At the r²SCAN+rVV10 level, the reaction Ru(tmm)(CO)3 → Ru(tmm)(CO)2* + CO (Ru(tmm)(CO)3 = tricarbonyl(trimethylenemethane)ruthenium) at a full inhibitor layer of butylphosphonic acid (bound by BuPO3H2 + OH* → PC4H10O3* + H2O; 5.4 per nm²) on amorphous Al2O3 with 7.2 OH per nm² (1.11 nm² cell) (remark: not checked against measurements; a structure isn't fully relaxed; a surface atom is drawn up, over an unknown barrier; from a constrained structure, not a true saddle; one patch of a glass that a learned potential made; the reference layer relaxed to a lower form; the slab has a lower form) shows a TS energy relative to separated reactants of 14.97 eV, an activation energy from the adsorbed state of 15.54 eV and an increase in TS energy caused by the inhibitor, relative to the uninhibited surface, each at its best site of 14.18 eV. According to optB88-vdW//r²SCAN+rVV10, the reaction O-H* + HfCp(NMe2)3 → O-Hf(C5H5)(NMe2)2* + HNMe2 (HfCp(NMe2)3 = (cyclopentadienyl)tris(dimethylamido)hafnium) at a full inhibitor layer of 1,2,4-triazole (bound by triazole + OH* → C2H2N3* + H2O; 3.4 per nm²) on amorphous SiO2 with 4.1 OH/nm² (1.45 nm² of surface per supercell) (remark: not checked against measurements; from a constrained structure, not a true saddle; one patch of a glass that a learned potential made; the slab has a lower form) has a TS energy relative to separated reactants of 0.58 eV, an activation energy from the adsorbed state of 1.73 eV and an increase in TS energy caused by the inhibitor, relative to the uninhibited surface, each at its best site of 2.48 eV. At the rev-vdW-DF2//r²SCAN+rVV10 level, the reaction Ru(tmm)(CO)3 → Ru(tmm)(CO)2* + CO* (Ru(tmm)(CO)3 = tricarbonyl(trimethylenemethane)ruthenium) at a full inhibitor layer of HCOOH (bound by HCOOH → CHO2* + ½ H2; 7.6 per nm²) on Ru(0001) (clean surface) (1.57 nm² of surface per supercell) (remark: not checked against measurements; the inhibitors move aside, over an unknown barrier) shows a TS energy relative to separated reactants of 1.84 eV, an activation energy from the adsorbed state of 2.34 eV, an increase in TS energy caused by the inhibitor, relative to the uninhibited surface, each at its best site of 5.17 eV and a ΔE, separated reactants → adsorbed products of 0.28 eV. At the ωB97M-V//r²SCAN+rVV10 level, the reaction [C5H13O2Si]* + Hf(MeCp)2Me(OMe) → Me* + [C5H13O2Si]Hf(MeCp)2(OMe)* (Hf(MeCp)2Me(OMe) = methoxo(methyl)bis(methylcyclopentadienyl)hafnium) at a full inhibitor layer of trimethoxy(propyl)silane (bound by Si(nPr)(OMe)3 + H* → SiC5H13O2* + CH4O; 2.5 per nm²) on amorphous HfO2 with 6.7 OH/nm² (1.19 nm² of surface per supercell) (remark: not checked against measurements; from a constrained structure, not a true saddle; one patch of a glass that a learned potential made) shows a TS energy relative to separated reactants of 2.15 eV and an activation energy from the adsorbed state of 3.13 eV. According to HSE06-D3(BJ)//r²SCAN+rVV10, the reaction [C4H7O2]* + Mo(CO)6 → [C4H7O2]Mo(CO)5* + CO at a full inhibitor layer of butanoic acid (bound by nPrCOOH + NH2* → C4H7O2* + NH3; 4.3 per nm²) on a-Si3N4 with 4.3 NH2/nm² and 4.3 NH/nm² (1.16 nm² of surface per supercell) (remark: not checked against measurements; its edge-sharing tetrahedra may be unusually reactive; one patch of a glass that a learned potential made; the slab has a lower form) has a TS energy relative to separated reactants of 0.89 eV, an activation energy from the adsorbed state of 1.42 eV, a ΔE, separated reactants → adsorbed products of 0.40 eV and a reaction energy to the fully separated products, referenced to the separated reactants of 0.42 eV. At the optB88-vdW//r²SCAN+rVV10 level, the reaction MoO2Cl2 → MoO2Cl2* (between the inhibitors) at a full inhibitor layer of butylphosphonic acid (bound by BuPO3H2 → PC4H10O3* + ½ H2; 5.4 per nm²), less one molecule per cell, on W(110) (clean surface) (1.48 nm² of surface per supercell) (remark: not checked against measurements; the inhibitors move aside, over an unknown barrier; the reference layer relaxed to a lower form; the top may be a constrained point on the way into the layer) shows a TS energy relative to separated reactants of -0.75 eV.